{"formula": "Re migration along the Σ5 (310)[001] symmetric tilt grain boundary in fcc Ir", "xc": "r²SCAN", "remark": "this method missed its lab check; not relaxed in its magnetic state", "E_seg relative to the most stable bulk Ir site (negative = bound) [eV]": -0.26}
{"formula": "N diffusion along the coincidence interface of Ir(111) with Ti-terminated TiN(111)", "case": "matched at 16:13 surface cells, rotated by 13.9°, TiN strained by 0.8% and 0.8%", "xc": "RPBE", "remark": "the same calculation in r2SCAN missed its lab check; an idealized interface", "E_seg relative to the most stable bulk Ir site (negative = bound) [eV]": -2.42}